Simulation summary

AlN, nearest-neighbor Ti<sub>Al</sub>–Ga<sub>Al</sub> pair, charge 0, spin 1/2, about C1 symmetry, nucleus: Al with 4 N at 1.88 to 1.90 Å, 3.0 Å from the atom with the most spin | r2SCAN on HSE06 geometries (remark: the sign means little, as η is near 1) | quadrupole coupling eQVzz/h of ²⁷Al -2.03 MHz
alpha-Al<sub>2</sub>O<sub>3</sub>, nearest-neighbor Mg<sub>Al</sub>–Ga<sub>Al</sub> pair, charge +2, spin 3/2, about C1 symmetry, nucleus: Al with 6 O at 1.83 to 2.00 Å, 2.0 Å from the atom with the most spin | DD-PBE0 on HSE06 geometries | quadrupole coupling eQVzz/h of ²⁷Al 6.23 MHz | net spin on the atom (in its Voronoi cell) -0.016 electrons